Calculated properties

MgO6PbTi2 (Pmm2) by r2SCAN (remark: doubtful) -> directionally averaged hole effective mass (harmonic mean) 1.652 m0
Cs2Te4TiZn (I-42m) by r2SCAN (remark: doubtful) -> directionally averaged hole effective mass (harmonic mean) 1.675 m0
Rb6OTe2 (Fm-3m) by r2SCAN -> directionally averaged hole effective mass (harmonic mean) 0.728 m0
AgCa2InS4 (Cm) by PBEsol -> directionally averaged hole effective mass (harmonic mean) 0.812 m0, isotropic shear modulus μ (Hill approximation) 10.24 GPa, Young's modulus (Voigt–Reuss–Hill average) 27.44 GPa, ν_H 0.340, polycrystalline longitudinal elastic wave velocity v_l 3.525 km s⁻¹